Simulation summary

Crystal & Space group & System & Method & Remark & Work function [eV] \\
\hline
L21 MnCo$_2$Al(110) & - & film thickness 8.0 Å & BEEF-vdW & - & 4.88 \\
Au$_4$Al(010) & Cmmm, No. 65 & film thickness 19.5 Å & r2SCAN+SOC & - & 5.04 \\
Fe$_5$AlSi$_4$(110) & P4/mmm, No. 123 & film thickness 7.8 Å & PBEsol & - & 5.00 \\
Pt4PdZn5 & P4/mmm & (110) surface, 6.0 Å film & r2SCAN+SOC & - & 4.76 \\
SiP & - & neutral missing P atom in a sheet, calculated in a cell of 64 atoms & HSE06 & - & 5.22 \\
SmMnSi(100) & P4/nmm, No. 129 & film thickness 7.8 Å & PBEsol & - & 3.09 \\
Hf$_2$CrIn(110) & P4/mmm, No. 123 & film thickness 9.2 Å & r2SCAN & doubtful: the cells may be in different spin or electronic states, so their differences needn't come from the stated change & 4.56 \\
Sc2GaSn3 & I41/amd & (101) surface, 8.2 Å film & optPBE-vdW & - & 3.87 \\
TaMoN & R3m & (11-20) surface, 7.4 Å film & BEEF-vdW & - & 4.15 \\
BaTiH4 & R-3m & (11-20) surface, 3.4 Å film & PBEsol & - & 1.97 \\
InAu$_3$Sn$_3$(0001) & R$\bar{3}$, No. 148 & film thickness 11.9 Å & PBEsol & - & 4.31 \\
Ag2In2Sn & P4/mbm & (100) surface, 8.2 Å film & HSE06 & - & 4.17 \\
Pt$_4$Cu$_3$Sn(100) & I4/mmm, No. 139 & film thickness 4.0 Å & HSE06 & doubtful & 4.92 \\
Zr$_6$Mn$_7$(10$\bar{1}$1) & R$\bar{3}$m, No. 166 & film thickness 12.5 Å & HISS & - & 3.33 \\
TiMo$_2$(11$\bar{2}$0) & P$\bar{3}$m1, No. 164 & film thickness 8.8 Å & HSE06 & - & 4.46 \\
Ta$_2$MoN$_3$(11$\bar{2}$0) & P$\bar{6}$m2, No. 187 & film thickness 5.8 Å & r2SCAN & - & 4.46 \\